| compound | symmetry | theory | effective electron mass at 30° to the b* axis [mₑ] | electron effective mass at 6° from [011] [mₑ] | effective mass m_n* for electrons 16° away from the a axis [mₑ] |
|---|---|---|---|---|---|
| triclinic Ir2Cd3H12 | P1 | r2SCAN | 0.34 | 1.6 | 4.8 |